Calculated properties

Crystal & Space group & Case & Functional & Remark & Surface formation energy [J/m²] \\
\hline
Pt11Ge6 & C222 & (021) surface & r²SCAN & - & 1.08 \\
ordered Hg0.75Zn0.25Se & #121 & (101) surface & r2SCAN+rVV10 & - & 0.41 \\
TlSbO3 & #227 & (331) surface & r2SCAN+rVV10 & may be polar & 1.17 \\
Li3Fe4Ir8Si & #221 & (221) surface & r²SCAN & - & 2.54 \\
Sc2Zr5N8 & #166 & (0001) surface & r²SCAN & - & 0.46 \\
Sr3Ga3Ge2TaO14 & P321 & (10-10) surface & r²SCAN & - & 0.99 \\
B2SO6 & #87 & (112) surface & r2SCAN+rVV10 & - & 0.13 \\
α-GaF3 & - & (11-26) surface & r2SCAN+rVV10 & - & 1.04 \\
Ce2Ta2C3 & #12 & (101) surface & r²SCAN & - & 1.66 \\
Be3AlN3 & #194 & (10-10) surface & r²SCAN & - & 1.65 \\
Th2GeC & #166 & (10-17) surface & r2SCAN+rVV10 & - & 1.27 \\
ErCo3Si2 & #74 & (101) surface, no spin & r²SCAN & - & 2.27 \\
Ni4PdPtIr2O16 & Cmm2 & (010) surface & r²SCAN & - & 0.68 \\
Ra2Hf6N9 & #14 & (001) surface & r²SCAN & - & 0.23 \\
B2 SrO & - & (310) surface & r²SCAN & perhaps lowered by a distortion & 0.69 \\
MgNbO3 & #161 & (10-17) surface & r²SCAN & - & 1.32 \\
CaAlRhO4 & #62 & (111) surface & r²SCAN & - & 1.57 \\
ordered TaRu2Sn0.5Ge0.5 & #141 & (213) surface & r²SCAN & - & 2.06 \\
GeMo2Te4Cl2 & #164 & (0001) surface & r2SCAN+rVV10 & - & 0.16 \\
InAl3P4 & P-43m & (331) surface & r²SCAN & may be polar & 1.16 \\
VP2 & #140 & (112) surface & r²SCAN & - & 1.08 \\
YSnI5 & C2/m & (010) surface & r²SCAN & - & 0.09 \\
KLiTlMgSbSe4 & R3m & (10-17) surface & r2SCAN+rVV10 & - & 0.35 \\
Bi2MgS4 & #62 & (121) surface & r²SCAN & - & 0.39 \\